DFT results

We ran r2SCAN on Co₃Ga₂Ge (Cmmm, No. 65) (in the ferromagnetic phase) (remark: doubtful: it includes the strain energy of another functional's geometry) and found that its formation energy is -0.1 eV per atom. We ran BEEF-vdW on Nb₃BC₃ (Imm2, No. 44) and found that its formation energy is -0.2 eV per atom. We ran r2SCAN on AgScSe2 (P42/m) and found that its formation energy is -1.1 eV per atom. When HgPbSe2 (P-4m2) is calculated with RPA@r2SCAN, the formation energy is -0.2 eV per atom. When Ru₂Te (P6₃/mmc, No. 194) is calculated with HSE06, the formation energy is 0.3 eV per atom. When MgCd₃S₃Te (P3m1, No. 156) is calculated with vdW-DF3-opt1 (remark: doubtful: it includes the strain energy of another functional's geometry), the formation energy is -0.8 eV per atom. When Ti₅Cu₃ (P4/mmm, No. 123) is calculated with r2SCAN, the formation energy is -0.1 eV per atom. When PtCuPS₂ (Cmc2₁, No. 36) is calculated with MACE-MPA-0 (machine-learned potential), the formation energy is -0.4 eV per atom. We ran PET-OMAD-S (machine-learned potential) on Ca₃Cu₄In₂ (C2/m, No. 12) and found that its formation energy is -0.2 eV per atom. When Ba2CuO2F2 (I4/mmm) is calculated with MS2 (remark: doubtful: it includes the strain energy of another functional's geometry), the formation energy is -2.7 eV per atom. When BaCaMo₂O₈ (I4̄, No. 82) is calculated with HSE06 (remark: doubtful: it includes the strain energy of another functional's geometry), the formation energy is -2.6 eV per atom. When Sc₂NiSi₄ (Ibam, No. 72) is calculated with BLYP (remark: doubtful: it includes the strain energy of another functional's geometry), the formation energy is -0.3 eV per atom. We ran r2SCAN on Co₅Cu₂ (C2/m, No. 12) (remark: doubtful: it includes the strain energy of another functional's geometry) and found that its formation energy is 0.1 eV per atom. We ran RPA@r2SCAN on Sc₃BN₄ (P6̄m2, No. 187) and found that its formation energy is -1.0 eV per atom. We ran LAK on PbMoF₆ (P312, No. 149) (remark: doubtful: it includes the strain energy of another functional's geometry) and found that its formation energy is -2.8 eV per atom. We ran TPSS on LaVNO (P4/mmm) (remark: doubtful: it includes the strain energy of another functional's geometry) and found that its formation energy is -1.4 eV per atom. We ran LAK on Ga₃AlN₂As₂ (Pm, No. 6) (remark: doubtful: it includes the strain energy of another functional's geometry) and found that its formation energy is -0.3 eV per atom. When Bi₆TeO₁₂ (R3̄, No. 148) is calculated with r2SCAN, the formation energy is -1.3 eV per atom. We ran r2SCAN on CdSn₃Se₄ (R3̄m, No. 166) and found that its formation energy is -0.5 eV per atom. We ran r2SCAN+rVV10 on Sc₄AlSeS₂ (P2/m, No. 10) and found that its formation energy is -1.6 eV per atom. When Y₂Ag₅Si₂ (P4/mmm, No. 123) is calculated with HSE06, the formation energy is -0.2 eV per atom. When Ge₂Sn₂STe₃ (P4/mmm, No. 123) is calculated with r2SCAN, the formation energy is -0.1 eV per atom. When Y₄RuNi₃ (I4/mmm, No. 139) (ordered I4/mmm structure with 50% unlike-atom pairs) is calculated with SevenNet-l3i5 (machine-learned potential), the formation energy is -0.4 eV per atom. We ran PET-OMat-S (machine-learned potential) on MgIn2GeN4 (I-42m) and found that its formation energy is -0.3 eV per atom. When Hf₃In₅ (Pmmm, No. 47) is calculated with r2SCAN, the formation energy is -0.2 eV per atom. We ran rVV10 on C₆H₈Tl₂O₄ (P1̄, No. 2) and found that its formation energy is -0.4 eV per atom. We ran r2SCAN on PtCo₃Ni (R3m, No. 160) (remark: doubtful: it includes the strain energy of another functional's geometry) and found that its formation energy is 0.0 eV per atom. When Mg₃Zn₃S₄Te₂ (P3m1, No. 156) is calculated with PET-OMat-S (machine-learned potential), the formation energy is -0.8 eV per atom. We ran HSE06+D3(BJ) on TaMoS₂Se₂ (R3m, No. 160) (remark: doubtful: it includes the strain energy of another functional's geometry) and found that its formation energy is -1.0 eV per atom. When SnGe₄Si₇ (P3m1, No. 156) is calculated with PET-MAD-S 1.6 (machine-learned potential), the formation energy is 0.1 eV per atom. When Be₂CdZnSe₄ (I4̄2m, No. 121) is calculated with vdW-DF2, the formation energy is -0.7 eV per atom. We ran r2SCAN on Ir₃Si₄ (R3̄m, No. 166) and found that its formation energy is -0.6 eV per atom.